{"formula": "RbIrTe2(11-20) surface", "sg": "R-3m, #166", "case": "6.2 Å film", "xc": "TASK", "workfunction [eV]": 2.91}
{"formula": "Fe4Zn3(101) surface", "sg": "I4/mmm, #139", "case": "8.6 Å film", "xc": "WC", "workfunction [eV]": 3.38}
{"formula": "Y2Al3Si2(001) surface", "sg": "C2/m, #12", "case": "12.9 Å film", "xc": "r2SCAN+SOC", "workfunction [eV]": 3.73}
{"formula": "Y2Hf2N3(001) surface", "sg": "C2/m, #12", "case": "16.4 Å film", "xc": "EV93", "workfunction [eV]": 3.36}
{"formula": "Ti8Ta(110) surface", "sg": "I4/mmm, #139", "case": "6.1 Å film", "xc": "vdW-DF-C09", "workfunction [eV]": 3.36}
{"formula": "La2ZnIn(110) surface", "sg": "P4/mmm, #123", "case": "8.0 Å film", "xc": "HSE06 hybrid DFT", "workfunction [eV]": 3.20}
{"formula": "MnCo2Al3(110) surface", "sg": "P4/mmm, #123", "case": "6.0 Å film", "xc": "HSE12s", "remark": "doubtful", "workfunction [eV]": 4.57}
{"formula": "Ba4GaO(100) surface", "sg": "Pmn2_1, #31", "case": "10.6 Å film", "xc": "optB88-vdW", "workfunction [eV]": 0.57}
{"formula": "CoSn(10-10) surface", "sg": "P6_3/mmc, #194", "case": "6.7 Å film", "xc": "HSE06 hybrid DFT", "workfunction [eV]": 4.12}
{"formula": "Ce2Ru2Al", "case": "thin film exposing the (010) face, about 10 Å thick", "xc": "DFT-LDA", "workfunction [eV]": 2.79}
{"formula": "NiAuIn2(11-20) surface", "sg": "P-3m1, #164", "case": "4.2 Å film", "xc": "HSE06 hybrid DFT", "workfunction [eV]": 4.19}
{"formula": "W4Rh5Zn(110) surface", "sg": "P4/mmm, #123", "case": "7.8 Å film", "xc": "HSE06 hybrid DFT", "workfunction [eV]": 4.66}
{"formula": "orthorhombic copper germanium selenide(010) surface", "sg": "Imm2, #44", "case": "5.8 Å film", "xc": "r2SCAN meta-GGA", "workfunction [eV]": 4.89}
{"formula": "SrCuIn3(100) surface", "sg": "I4mm, #107", "case": "6.7 Å film", "xc": "HSE06 hybrid DFT", "workfunction [eV]": 3.70}
{"formula": "Ca2Au6Sb", "case": "(10-10) film, about 11 Å thick (on the ordered crystal's own axes), with Ag for the outermost Au", "xc": "HSE12s", "workfunction [eV]": 3.34}
{"formula": "GaAl3N3Sb", "case": "neutral Sb vacancy in a sheet, 32-atom cell", "xc": "r2SCAN meta-GGA", "remark": "doubtful", "workfunction [eV]": 4.45}
{"formula": "layered hexagonal MgMoN2(11-20) surface", "case": "5.8 Å film", "xc": "DFT (PBEsol)", "workfunction [eV]": 3.54}
{"formula": "dhcp FeH", "sg": "P63/mmc", "case": "(11-20) surface, 5.2 Å film", "xc": "DFT (PBEsol)", "workfunction [eV]": 4.03}
{"formula": "TiMn2O6(10-10) surface", "sg": "P-31m, #162", "case": "8.3 Å film", "xc": "DFT (PBEsol)", "remark": "not the ground state", "workfunction [eV]": 5.43}
{"formula": "Ir2Si(100) surface", "sg": "Pnma, #62", "case": "13.1 Å film", "xc": "r2SCAN meta-GGA", "workfunction [eV]": 4.95}
{"formula": "LiYCu2P2(10-10) surface", "sg": "P-3m1, #164", "case": "6.8 Å film", "xc": "DFT (PBEsol)", "workfunction [eV]": 4.56}
{"formula": "Mg2Eu(10-10) surface", "sg": "P6_3/mmc, #194", "case": "10.8 Å film", "xc": "HSE06 hybrid DFT", "workfunction [eV]": 2.96}
{"formula": "Ag2CuSnSe4", "sg": "I-4", "case": "(100) surface, 8.8 Å film", "xc": "HSEsol", "workfunction [eV]": 5.47}
{"formula": "ordered CoGa0.75Al0.25(110) surface", "sg": "P4/mmm, #123", "case": "4.0 Å film", "xc": "DFT (PBEsol)", "workfunction [eV]": 4.79}